Calculated properties

With DFT (r2SCAN), we obtain for Ba(IO₃)₂·H₂O (space group C2/c, no. 15) an optical dielectric constant calculated with r2SCAN of 3.31.
Calculations on MoTeSe (space group P6₃mc, no. 186) with DFT (r2SCAN) yield an optical dielectric constant calculated with r2SCAN of 14.50.